BaMgAsF, (100) film, ~11 Å thick, indexed on the ordered crystal's axes, outermost As replaced by Bi; DFT-r2SCAN; electron affinity 2.6 eV
Ge-III (100), H-terminated 5.9 Å slab; rMS-RPBEl; electron affinity 3.6 eV
GeSiC (110) [I41md, tetragonal], 7.1 Å slab; DFT-HSE06; electron affinity 4.6 eV
K2NiCl4 (100) [I4/mmm, tetragonal], 11.8 Å slab; r²SCAN+rVV10; electron affinity 4.9 eV